CuAu-type NiPt, neutral Ni monovacancy, Pt-rich limit, 32-atom supercell by PET-OMat-S (machine-learned potential) → ΔE$_{f}$ 0.9 eV
K4SeTe (R-3m) by PBEsol → a-axis length 5.539 angstrom, length of lattice vector c 27.12 angstrom, crystallographic density D$_{x}$ 2.510 g/cm3, mean nearest-neighbour (NN) spacing 3.327 angstrom, minimum atomic pair distance r$_{min}$ 3.272 angstrom
Co$_{3}$Pd (Pmm2, orthorhombic) by SevenNet-0 (machine-learned potential) → enthalpy of formation 0.1 eV atom⁻¹
ordered Ga$_{0.5}$Al$_{0.5}$As (P3m1, trigonal), (11-20) surface plane, slab thickness = 8.1 Å by HSE06@PBE → calculated band gap 2.2 eV
ordered GaTe$_{0.5}$Se$_{0.5}$, Cd-for-Ga substitution (next to 1 Ga and 3 Te) in a sheet, Cd doping level: 12.5% by PBEsol (remark: doubtful) → electron work function 5.5 eV
TaMoSe$_{4}$ (Cm, monoclinic) by PBE+D3(BJ) → enthalpy of formation -0.7 eV atom⁻¹
Pt$_{3}$In$_{5}$Ga (I-4m2, tetragonal) by PET-OMat-S (machine-learned potential) → K$_{0}$ 89 GPa
zirconium dioxide, thin (100)-oriented layer, around 7 angstroms thick, outermost oxygen swapped out for sulfur by HSE06@PBE → calculated band gap 2.6 eV
Zr$_{6}$CN$_{5}$ (C2/m, monoclinic), (100) surface plane, slab thickness = 14.5 Å by LDA → mean nearest-neighbour (NN) spacing 2.216 angstrom, film thickness t from the outermost nuclear positions 12.68 angstrom, minimum atomic pair distance r$_{min}$ 2.143 angstrom
Cs$_{3}$CuO (P6$_{3}$/mmc, hexagonal), N-for-O substitution, 1/6 substitution by HSE06 (remark: doubtful) → total magnetic moment per cell 1 μB
Na$_{2}$Cu$_{2}$TeO$_{6}$ (C2/m, monoclinic) by r²SCAN → largest on-site spin moment 0.650 μB
Fe$_{2}$AsCl (P4mm, tetragonal), freestanding sheet, 1 ML by LDA (remark: doubtful) → electron work function 4.9 eV